Computed values

We ran r²SCAN+rVV10 on the reaction AsH3(g) + H* → AsH2* + H2(g) (exchange with a surface group; the two bonds swap partners) at a surface Ge atom on H-passivated Ge(110) (1.36 nm² cell) and found that its new As-Ge bond length in the product is 2.46 Å. When the reaction AsH3(g) → AsH2* + H* (dissociative adsorption; AsH2 goes to the Ge atom and H to the Sn atom) at neighbouring atoms of two dimers in one row (bare Ge and bare Sn) on clean Ge(001)-2×1 (2.56 nm² cell) is calculated with r²SCAN+rVV10, the new As-Ge bond length in the product is 2.45 Å and the new H-Sn bond length in the product is 1.72 Å. When the reaction AsH3(g) → AsH2* + H* (dissociative adsorption) at the two atoms of one dimer (bare Ge and bare Ge) on clean Si(001)-2×1 (2.36 nm² cell) is calculated with r²SCAN+rVV10, the new As-Ge bond length in the product is 2.44 Å and the new H-Ge bond length in the product is 1.53 Å.